Crystal; System; Theory; Remark; Lower limit of log10 r_uptake(Ru(0001)) − log10 r_uptake(SiOCH) at 250 °C; Lower limit of log10 r_uptake(Ru(0001)) − log10 r_uptake(SiOCH) at 350 °C; Orders of magnitude by which uptake on Ru(0001) is faster than on SiOCH at 250 °C, upper limit; Orders of magnitude by which uptake on Ru(0001) is faster than on SiOCH at 350 °C, upper limit
bare Ru(0001) versus methylated amorphous SiO2 (SiOCH model) with 2.8 Si-CH3 per nm² and 1.4 OH per nm²; "initial uptake of tricarbonyl(2,3-dimethylbutadiene)ruthenium after the inhibitor acetic acid (100 Pa; a layer with a one-molecule gap in each cell wherever it stays, which leaves SiOCH with none), precursor supplied at 10 Pa"; transition-state theory on optB88-vdW//r²SCAN+rVV10 (no better than guessing on published processes); "r2SCAN+rVV10 missed its lab check on sticking probabilities; first steps on ideal surfaces, not a film's selectivity; one patch of a glass that a learned potential made; the limits are for a further step that takes 1 s or no time; the slab may have a lower form; this approach missed its lab check on selectivity; uptake on Ru(0001) is rough; uptake on SiOCH may be too low"; -12.4; -10.4; -10.5; -7.9